reaction Ru(EtCp)(dmpd)* → Ru(EtCp)* + dmpd* on Ru(10-15), dmpd: 2,4-dimethylpentadienyl
functional: harmonic transition-state theory on RPBE//rev-vdW-DF2
remark: an adsorbate's ring lies on the surface, and has nearly left its metal
log10 of the backward rate constant in s⁻¹ (300 °C, per site at unit coverages): -5.4

Mg and Sn co-doped wurtzite AlN (16.7% and 16.7% of cation sites, respectively), σ = 0, Al32Mg8Sn8N48 SQS (one configuration), homogeneous P reversal, wurtzite → h-BN-like → inverted wurtzite
functional: HSE06 on r2SCAN+rVV10 geometries
remark: not checked against measurements
switching barrier: 224.2 meV per formula unit

monoclinic HfO2, V_O-V_O pair, on O bonded to 4 Hf at 2.20 Å on average and O bonded to 3 Hf at 2.08 Å on average, magnetization 0 μB per cell at charge +2 and 1 μB per cell at charge +1, not the lowest-energy form at charge +2
functional: DFT-HSE06
remark: the pair isn't bound at some charges; such values missed their lab check
relaxation energy (charge +2, from the geometry of charge +1): 0.83 eV
Huang Rhys factor (charge +2, from the geometry of charge +1): 27
effective phonon energy (charge +2, along the +2/+1 configuration coordinate): 23 meV
relaxation energy (charge +1, from the geometry of charge +2): 0.82 eV
Huang Rhys factor (charge +1, from the geometry of charge +2): 27
effective phonon energy (charge +1, along the +2/+1 configuration coordinate): 23 meV

α-quartz SiO2 (P3221), Hf_Si-C_Si pair, charge +1, spin 1/2, about C1 symmetry, nucleus: Si with 4 O at 1.61 to 1.62 Å, 3.94 Å from the atom with the most spin
functional: PBEsol on HSE06 geometries
remark: the isotropic part lacks core polarization
isotropic ²⁹Si hyperfine coupling a: 2.22 MHz
axial ²⁹Si hyperfine coupling b (A∥ = a + 2b): -0.24 MHz

a Ge dangling bond (backed by two Si and one Ge) near the interface of SiO2 on relaxed Si0.5Ge0.5(001), 1.4 Å into the Si0.5Ge0.5 from interface 1, total charge 0, reaction: Ge• + H2O → Ge-OH + H
functional: DFT-r2SCAN
remark: one path at one site in one model; the released atom ends up bonded, not free; not checked against measurements
energy of the initial state relative to the neutral dangling bond alone and H2O in the gas: -0.03 eV
energy of the final state relative to the neutral dangling bond alone and H2O in the gas: 0.70 eV

N(CH3)2 adsorbed on Si-terminated tetragonal MoSi2(112) precovered with 1.2 N(CH3)2 per nm², 1.65 nm² cell
functional: RPBE//rev-vdW-DF2
remark: the same calculation in rev-vdW-DF2 missed its lab check on clean surfaces; the clean surface's cell may differ in width
change in adsorption energy from the clean surface (positive if weaker): 0.09 eV

ferroelectric t-BaTiO3(001) (P4mm) between (001)-oriented platinum plates with no voltage across them, 25-cation-plane film, BaO-ended, fcc Pt epitaxially strained to the film, abrupt interfaces, one polar domain, plane numbering starting at the tail of the polarization
functional: r2SCAN+rVV10
remark: not checked against measurements
density of states at the Fermi level in cation plane 19: 4.1e-08 per eV per cation
density of states at the Fermi level in cation plane 20: 2.6e-05 per eV per cation
density of states at the Fermi level in cation plane 21: 1.5e-06 per eV per cation
density of states at the Fermi level in cation plane 22: 0.00041 per eV per cation
density of states at the Fermi level in cation plane 23: 0.00013 per eV per cation
density of states at the Fermi level in cation plane 24: 0.0067 per eV per cation

acac loss from adsorbed Ir(acac)(CO)2, giving Ir(CO)2* and acac*, over Ir(111) at a precoverage of 5.6 NH per nm², 1.61 nm² cell, acac: acetylacetonate
functional: r2SCAN+rVV10//rev-vdW-DF2
remark: the same calculation in rev-vdW-DF2 missed its lab check on clean surfaces' barriers; the layer has a lower arrangement that the search missed; the barrier may be far too high, as the path may not begin at the reactant's lowest pose; the layer rearranges into a higher form than its reference, and a lower one may exist; the search may have missed a lower arrangement of the layer; DFT didn't follow the whole path
activation barrier from the adsorbed reactant: 1.84 eV
energy of the transition state relative to the gas-phase reactant: -1.13 eV
energy of the transition state less that on the clean surface, both relative to the gas: 1.27 eV

NF3/InP(110), clean surface, coverage 0.68 per nm², reacted: split into N (on In and P), 2 × F (on P) and F (on In), 3 F-N bonds opened
functional: RPBE-D3//r2SCAN+rVV10
remark: the same calculation in r2SCAN+rVV10 missed its lab check; other products may be lower
reactive adsorption energy from the gas (negative if exothermic): -7.43 eV

Ta substituting for Al at the coincidence interface of NiAl(110) with Ru(0001), one solute atom per 0.93 nm², matched at 8:15 surface cells, rotated by 30°, Ru strained by -0.2% and -2.2%
functional: DFT-PBEsol
remark: the same calculation in r2SCAN missed its lab check; an idealized interface, with no sites tried inside the Ru; the conductor would break within itself first
Rice-Wang change in the work of separation per solute atom (negative if embrittling) (solute on the NiAl fracture surface): 0.25 eV

amorphous indium gallium zinc oxide with an atomic ratio of In:Ga:Zn = 2:1:1, Zn atom (bonded to 4 O; 3.38 Å from the defect) at interstitial H (charge -1; as a hydroxyl; nearest metals Zn at 2.6 Å, In at 2.7 Å, In at 3.0 Å, In at 3.1 Å and In at 3.1 Å)
functional: DFT-r2SCAN
remark: such values missed their lab check; a learned potential made the glass; metals trap two of the electrons, and in HSE06 such forms are almost never as stable as charge +1; includes a lasting rearrangement of the glass
quadrupole coupling C_Q of ⁶⁷Zn: -15.1 MHz
field-gradient asymmetry η: 0.80

(0001) surface of AlN with three fluorine atoms for every four outermost aluminum atoms, C atom (bonded to 3 H and Al) of intact adsorbed AlMe3, adsorbed at an areal density of 1.00/nm²
functional: HSE06 ΔSCF on r2SCAN+rVV10 geometries
remark: not checked against measurements; the slab has an unscreened polarization field; a bond of the surface opens
core-level C 1s binding-energy shift (relative to C bonded to 3 H and Al in gaseous AlMe3): -0.20 eV